| Compound | Space group | Case | Method | Remark | Result |
|---|---|---|---|---|---|
| non-crystalline In–Ga–Zn oxide with [In]:[Ga]:[Zn] = 3:2:1 | - | O atom (bonded to 3 In and 1 Ga; 3.43 Å from the defect) at interstitial H (charge +1; as a hydroxyl; nearest metals Zn at 2.4 Å, Ga at 2.5 Å, In at 2.6 Å, In at 2.9 Å and Ga at 3.0 Å) | HSE06 on r2SCAN geometries | such values missed their lab check; a learned potential made the glass | ¹⁷O NMR quadrupolar coupling parameter C_Q -2.65 MHz |
| RuH(PF3) on the Al-terminated (100) surface of RuAl | - | - | rev-vdW-DF2 | - | q_Bader(ads) -1.86 e; ΔΦ upon adsorption (1 adsorbate per 1.07 nm²) 1.39 eV; harmonic ν_max of the adsorbate 1842 cm-1 |
| a-Si3N4 surface bearing 4.3 NH2 groups and 4.3 NH groups per nm² | - | reaction N-H* + Ru(EtCp)(dmpd) → N-Ru(EtCp)* + Hdmpd (Ru(EtCp)(dmpd) = (2,4-dimethylpentadienyl)(ethylcyclopentadienyl)ruthenium) at a full inhibitor layer of acetylacetone (enol) (bound by Hacac + NH2* → C5H7O2* + NH3; 3.4 per nm²), supercell area 1.16 nm², p_gas = 10 Pa | transition-state theory on r2SCAN+rVV10 | not checked against measurements; from a constrained structure, not a true saddle; its edge-sharing tetrahedra may be unusually reactive; one patch of a glass that a learned potential made; other bonds change too; the slab has a lower form; with estimated vibrations | kB T² d ln k/dT for the reaction from the adsorbed state at 250 °C 6.08 eV; log10 of the prefactor of the reaction from the adsorbed state in s⁻¹ at 250 °C 14.3; log10 of the rate constant from the adsorbed state in s⁻¹ at 250 °C -44.3; log10 of the reactive sticking probability at 250 °C -57.1 |
| bare Ru(0001) | - | (2,4-dimethylpentadienyl)(ethylcyclopentadienyl)ruthenium adsorbed on a full inhibitor layer of trimethoxy(propyl)silane (bound by Si(nPr)(OMe)3 → SiC6H15O3* + ½ H2; 1.9 per nm²), 1.57 nm² cell | transition-state theory on optB88-vdW//r2SCAN+rVV10 | not checked against measurements; with estimated vibrations | Arrhenius activation energy of molecular desorption at 250 °C 0.80 eV; log10[k_des,mol (s⁻¹)] at 150 °C 9.3; log10[k_des,mol (s⁻¹)] at 250 °C 11.2; log10[k_des,mol (s⁻¹)] at 350 °C 12.4 |
| anatase TiO2(101) with 5.2 HBr per nm² adsorbed on the clean surface | - | removal of one surface atom as H2O(g), surface area of 1.16 nm² per cell | rev-vdW-DF2//r2SCAN+rVV10 | not checked against measurements; an upper bound | energy of removal at the most favourable site found, using surface ligands where any are needed 1.42 eV |
| ZrHfO4 | #7 | Al replacing Hf (AlHf), polar orthorhombic phase, Hf and Zr in alternate (001) planes, charge 0, spin 1/2, about C1 symmetry, nucleus: O with 1 Hf at 2.02 Å and 2 Zr at 2.02 to 2.12 Å, 2.81 Å from the atom with the most spin | DD-PBE0 on HSE06 geometries | a lower, rearranged state exists | ¹⁷O Fermi contact term -3.01 MHz; ¹⁷O axial hyperfine parameter b with A∥ = a + 2b -2.95 MHz; nuclear quadrupole coupling constant of ¹⁷O -1.02 MHz; spin-up minus spin-down electron count in the atom's Voronoi cell 0.015 electrons |
| Mo(110), with half a layer of O in threefold hollows (2×1), after adsorbing 14.3 Cl per nm² | - | reaction HCl(g) → Cl(surface) + 1/2 H2(g), 1.12 nm² cell | rev-vdW-DF2//r2SCAN+rVV10 | r2SCAN+rVV10 missed its lab check; a rebuilt layer, which a real surface needn't reach | average ΔE of reaction over the coverage range from zero to the present coverage -0.57 eV |
| amorphous phase of SiO2 | - | one He atom, bottleneck of one cell, ring = 9 Si + 9 O, d(bottleneck center–nearest atom) = 2.63 Å in the unperturbed host, guest–host d_min = 2.66 Å for He···O | r2SCAN+rVV10 | a learned potential made the glass | distance covered in the barrier-crossing hop 3.9 Å; greatest start-to-end displacement of an atom of the glass matrix in the activated hop 0.0 Å; single-jump Ea from the less stable side (coarser settings) 0.03 eV; activation energy for that single hop out of the deeper well (coarser computational settings) 0.05 eV |
| monolayer GeSe (SnS type) | - | at -2% strain along the zigzag axis with the other axis held, in a form with no polar shift, on the polar form's lattice | DFT (LDA) | not checked against measurements | total energy with respect to the polar structure 26.30 meV per 4-atom cell |
| SrPd4B | Pnma | r2SCAN structure, axes b < a < c | PBEsol + Boltzmann transport with a constant relaxation time | the same calculation in r2SCAN missed its lab check on Hall coefficients for a constant mean free path; the mean Hall coefficient's sign depends on the scattering that is assumed; so anisotropic that a polycrystal's value can lie far from the mean | ordinary RH at 295 K (H ∥ a, low-field limit, negative if electron-like) 5.08 ×10⁻¹⁰ m³/C; low-field ordinary Hall constant at 295 K for a field applied along the b direction (positive if hole-like) -3.85 ×10⁻¹⁰ m³/C; low-field ordinary Hall coefficient RH at 295 K for B ∥ c -9.79 ×10⁻¹⁰ m³/C; ordinary RH at 295 K (low-field limit, directional average, negative if electron-like) -2.85 ×10⁻¹⁰ m³/C |
| NbLiO3 | #161 | LiNbO3-type, uniaxial strain perpendicular to (11-20), lateral lattice parameters fixed | DFT-PBEsol | - | true stress at 1.2% tensile strain 2.29 GPa; true stress at 3% tensile strain 5.36 GPa; true stress at 6% tensile strain 9.09 GPa; true stress at 7.5% tensile strain 9.67 GPa; true stress at 8% tensile strain 9.57 GPa; true stress at 9% tensile strain 9.52 GPa |
| fcc Ag | - | substitutional Cr atom (CrAg) | DFT-r2SCAN | - | site-projected magnetic moment at the solute, μ_solute 4.0 μ_B; difference in total spin moment between the defective and perfect supercells, M(defect) − M(perfect) 4.4 μ_B |
| missing oxygen atom in an amorphous InGaZnO4 network quenched at 270 K/ps | - | number of atoms: 168, sample index: 6 | DD-PBE0 | a learned potential made the glass; not checked against measurements | minimax barrier for long-range diffusion starting at the lowest-energy site, charge state +2 1.28 eV |
| chlorine incorporated in place of oxygen in an amorphous Ga-Zn-O network (Ga-to-Zn ratio of 2 to 1) | - | for EF at the conduction band minimum and ½Cl2 and ½O2 reservoirs, at the oxygen site formerly bound to gallium at 1.82 and 1.84 Å and zinc at 1.95 Å | HISS | a learned potential made the glass; not checked against measurements; one site in one model; includes a lasting rearrangement of the glass | formation energy in charge state +1 3.43 eV; formation energy in charge state -1 3.86 eV |
| hexagonal La2O3 | - | interstitial Sn (Sn(i)) diffusion, path: the lowest for long-range travel within one plane, charge +4 | DFT-HSE06 | not checked against measurements | E_mig 1.51 eV |
| α-Al2O3 | #167 | H–H defect pair (H(i)–H(i)), charge -1, spin 1/2, about C1 symmetry, nucleus: Al with 6 O at 1.87 to 2.00 Å and 1 H at 1.91 Å, 1.91 Å from the atom with the most spin | DFT-HSE06 | this charge is never the stable one; the isotropic part lacks core polarization | principal ²⁷Al hyperfine coupling of smallest magnitude -21.7 MHz; intermediate-magnitude principal value of the ²⁷Al hyperfine tensor -31.4 MHz; principal ²⁷Al hyperfine coupling of largest magnitude -31.4 MHz |
| amorphous In-Zn-O with In:Zn = 1:3 | - | 12 O atoms (those within 4 Å of the defect) at interstitial H (charge -1; as H on metal; nearest metals Zn at 1.7 Å, In at 1.9 Å, Zn at 2.6 Å, Zn at 2.8 Å and Zn at 3.2 Å) | DFT-r2SCAN | not checked against measurements; a learned potential made the glass; usually not the lowest form at this charge; without the cell's charged background, about 0.2 eV higher per unit of positive charge | initial-state contribution to the mean oxygen 1s binding-energy shift from the same atoms in the absence of the defect -0.09 eV |
| non-crystalline In–Ga–Zn oxide with [In]:[Ga]:[Zn] = 10:1:1 | - | O atom (bonded to 2 In and 1 Ga at 1.80 to 2.16 Å), undefected host, quenched structure no. 4 | DFT-r2SCAN | such values missed their lab check; a learned potential made the glass | ¹⁷O NMR quadrupolar coupling parameter C_Q 4.75 MHz; EFG asymmetry parameter η 0.57 |
| OH⁻ + SO(OH) fragmentation channel in DEA to gaseous SO(OH)2 | - | parent molecule: sulfurous acid | PBE0-D3(BJ)//ωB97X-D3(BJ) | not checked against measurements | Eth (thermochemical, 0 K) 1.45 eV |
| Si2H6/rutile SnO2(110), hydroxylated (terminal OH: 4.7 nm⁻², bridging OH: 4.7 nm⁻²) | - | coverage 0.78 per nm², reacted: split into 2 × SiH3 (on O), 1 Si-Si bond opened | r2SCAN+rVV10 | not checked against measurements; electrons probably enter the slab's conduction band, so it's sensitive to the cell and method; depends on the slab's thickness; other products may be lower | adsorption energy of the reacted state relative to the gas-phase molecule (negative if exothermic) -1.15 eV |
| gas-phase dissociative ionization e⁻ + AlMe2(OtBu) → AlMe(OtBu) + CH3⁺ + 2 e⁻ | - | - | B2GP-PLYP-D3(BJ)//ωB97X-D3(BJ) | not checked against measurements | Eth (thermochemical, 0 K) 13.22 eV |
| the fourth transition state in the aqueous cleavage of the Si-O bond of Si-OH at a corner of the cage Si4O6, whose other corners bear H (a cluster model of SiO2) by HF | - | 3 further explicit waters, etchant at 1 mol/L, associative path; at this point: Si-O breaks and H transfer | ωB97M-V/SMD//B3LYP-D4 | - | Si(central)–O(leaving) Wiberg index 0.04; IAO atomic charge at the Si centre 1.91 e; leaving-oxygen IAO charge -0.76 e |
| perovskite-phase SrTiO3 with Ba occupying 4 of the Sr sites in 8 formula units | - | one quasi-random cell, (001) film at -2% biaxial strain, space group P42mc, pseudocubic axes a ≤ b, single domain at 0 K and fixed strain | r2SCAN+rVV10 with PBEsol's Born charges and ε∞ | this method missed its lab check; for one orientation of the dopants; the cell is polar, so this may be a frozen ferroelectric's response; omits the quantum motion that keeps real SrTiO3 non-polar | average static dielectric constant 80.1; static relative permittivity along the film normal 28.6; total (electronic + ionic) dielectric constant along a 106; static relative permittivity along the b axis 106; total (ionic + electronic) dielectric constant in the c direction 28.6 |
| surface reaction CH3OH(ads) + Cl(ads) → CH3O(ads) + HCl(ads) on Rh(211) | - | - | harmonic transition-state theory on r2SCAN+rVV10//rev-vdW-DF2 | the same calculation in rev-vdW-DF2 missed its lab check on barriers; freeing the products takes more than this barrier; only an estimate, as no saddle converged; the slab's lower magnetic state isn't used; a reactant or product has no intact minimum | log10 of the forward rate constant in s⁻¹ at 200 °C, per site at unit coverages -0.4; log10 of the forward rate constant in s⁻¹ at 300 °C, per site at unit coverages 2.0; log10 of the forward rate constant in s⁻¹ at 400 °C, per site at unit coverages 3.7 |